According to r2SCAN, ordered Mg0.5Cd0.5SiP2 (I-4) has a calculated min. direct gap of 1.72 eV.